DFT results

At the PBEsol on HSE06 bands+SOC level, InAl2N3 [No. 156] (-1.5% uniaxial strain along [0001]) shows a 300 K electron mobility averaged over x, y and z of 831.5 cm²/(V s), a longitudinal electron mobility (parallel to stress, 300 K) of 922.2 cm²/(V s), an average μ_e perpendicular to the stress direction at room temperature of 786.2 cm²/(V s), a directionally averaged hole mobility at room temperature of 29.05 cm²/(V s), a longitudinal hole mobility μ_h (along the stress, T = 300 K) of 0.946 cm²/(V s) and a μ_p (⊥ stress, avg., 300 K) of 43.10 cm²/(V s).
According to PBEsol on HSE06 bands+SOC, TaS2H [No. 160] has a 300 K electron mobility averaged over x, y and z of 249.2 cm²/(V s), a μ_e in the basal plane at room temperature of 243.3 cm²/(V s), an electron mobility parallel to c at room temperature of 260.9 cm²/(V s), a directionally averaged hole mobility at room temperature of 104.0 cm²/(V s), a basal-plane μ_p at room temperature of 128.2 cm²/(V s) and a mobility of holes in the c direction at room temperature of 55.66 cm²/(V s).
At the PBEsol on HSE06 bands+SOC level, ordered Sc0.5In0.5N [No. 156] (-3% uniaxial strain along [1-100]) shows a 300 K electron mobility averaged over x, y and z of 719.1 cm²/(V s), a longitudinal electron mobility (parallel to stress, 300 K) of 871.6 cm²/(V s), an average μ_e perpendicular to the stress direction at room temperature of 642.9 cm²/(V s), a directionally averaged hole mobility at room temperature of 35.23 cm²/(V s), a longitudinal hole mobility μ_h (along the stress, T = 300 K) of 74.83 cm²/(V s) and a μ_p (⊥ stress, avg., 300 K) of 15.42 cm²/(V s).
In experiments on ZnO (P63mc), the electron mobility is 200 cm²/(V s) (zincite, lattice mobility), the electron mobility is 150 cm²/(V s) (wurtzite, single crystal, in the basal plane, 300 K, Hall mobility) and the electron mobility is 170 cm²/(V s) (wurtzite, single crystal, along c, 300 K, Hall mobility). According to PBEsol on HSE06 bands+SOC, ZnO (zinc monoxide) has a 300 K electron mobility averaged over x, y and z of 357.0 cm²/(V s), a μ_e in the basal plane at room temperature of 385.5 cm²/(V s) and an electron mobility parallel to c at room temperature of 300.2 cm²/(V s).
Experimentally, MgO (Fm-3m) has an electron mobility of 10 cm²/(V s). Experimentally, MgO (rocksalt, Fm-3m) has an electron mobility of 10 cm²/(V s) (300 K, Hall mobility). At the PBEsol on HSE06 bands+SOC level, MgO [P42/mnm] shows a 300 K electron mobility averaged over x, y and z of 291.2 cm²/(V s), a μ_e in the basal plane at room temperature of 283.1 cm²/(V s) and an electron mobility parallel to c at room temperature of 307.4 cm²/(V s).
Experiment gives unstrained AlN (P63mc) an electron mobility of 425 cm²/(V s) and a hole mobility of 14 cm²/(V s) (298 K). At the PBEsol on HSE06 bands+SOC level, AlN (aluminium nitride) [No. 216] (+1% biaxial strain in the (001) plane) shows a 300 K electron mobility averaged over x, y and z of 760.9 cm²/(V s), a 300 K electron mobility averaged within the strain plane of 846.8 cm²/(V s), a 300 K electron mobility, perpendicular to the plane of strain of 589.1 cm²/(V s), a directionally averaged hole mobility at room temperature of 35.06 cm²/(V s), an average μ_h in the strain plane at room temperature of 32.45 cm²/(V s) and a p-type carrier mobility at room temperature, perpendicular to the plane of applied strain of 40.27 cm²/(V s).
At the PBEsol on HSE06 bands+SOC level, GaNH2 [No. 160] (remark: doubtful: the k-mesh, or the interpolation on it, may be too coarse) shows a 300 K electron mobility averaged over x, y and z of 135.0 cm²/(V s) and a μ_e in the basal plane at room temperature of 139.8 cm²/(V s).
According to PBEsol on HSE06 bands+SOC, ordered Ge0.5Si0.5O2 [No. 65] has a 300 K electron mobility averaged over x, y and z of 349.0 cm²/(V s).
According to PBEsol on HSE06 bands+SOC, ordered Ge0.25Si0.75 [No. 59] (+3% biaxial strain in the (001) plane) (remark: doubtful) has a 300 K electron mobility averaged over x, y and z of 2111 cm²/(V s), a 300 K electron mobility averaged within the strain plane of 2933 cm²/(V s), a 300 K electron mobility, perpendicular to the plane of strain of 466.4 cm²/(V s), a directionally averaged hole mobility at room temperature of 9344 cm²/(V s), an average μ_h in the strain plane at room temperature of 7806 cm²/(V s) and a p-type carrier mobility at room temperature, perpendicular to the plane of applied strain of 12420 cm²/(V s).
At the PBEsol on HSE06 bands+SOC level, ordered In0.25Ga0.25Al0.5N [No. 160] (-2.4% biaxial strain in the (0001) plane) shows a 300 K electron mobility averaged over x, y and z of 627.2 cm²/(V s), a 300 K electron mobility averaged within the strain plane of 542.5 cm²/(V s), a 300 K electron mobility, perpendicular to the plane of strain of 796.7 cm²/(V s), a directionally averaged hole mobility at room temperature of 22.27 cm²/(V s), an average μ_h in the strain plane at room temperature of 33.39 cm²/(V s) and a p-type carrier mobility at room temperature, perpendicular to the plane of applied strain of 0.027 cm²/(V s).
According to PBEsol on HSE06 bands+SOC, ZnAlAsSe [No. 160] (remark: doubtful) has a 300 K electron mobility averaged over x, y and z of 1045 cm²/(V s), a μ_e in the basal plane at room temperature of 988.4 cm²/(V s), an electron mobility parallel to c at room temperature of 1157 cm²/(V s), a 300 K electron mobility averaged within the strain plane of 988.4 cm²/(V s), a 300 K electron mobility, perpendicular to the plane of strain of 1157 cm²/(V s) and a directionally averaged hole mobility at room temperature of 134.9 cm²/(V s).
When SiC (4H) is measured, the hole mobility is 120 cm²/(V s) (300 K, maximum). When SiC (4H, P63mc) is measured, the electron mobility is 1000 cm²/(V s) (298 K, undoped), the electron mobility is 1000 cm²/(V s) (in the basal plane), the electron mobility is 1000 cm²/(V s) (along c, 298 K, light doping, 1e14 cm-3), the hole mobility is 120 cm²/(V s) (in the basal plane, 298 K) and the hole mobility is 120 cm²/(V s) (along c, 298 K). At the PBEsol on HSE06 bands+SOC level, SiC [P-6m2] shows a 300 K electron mobility averaged over x, y and z of 221.4 cm²/(V s), a μ_e in the basal plane at room temperature of 290.0 cm²/(V s), an electron mobility parallel to c at room temperature of 84.25 cm²/(V s), a directionally averaged hole mobility at room temperature of 58.17 cm²/(V s), a basal-plane μ_p at room temperature of 74.34 cm²/(V s) and a mobility of holes in the c direction at room temperature of 25.83 cm²/(V s).